Simulation summary

8-formula-unit SrTiO₃ perovskite supercell with 1 Si substituted for Ti, fully optimized at 0 GPa, R3̄ space group | LDA (remark: not checked against measurements) | calculated E_gap: 1.91 eV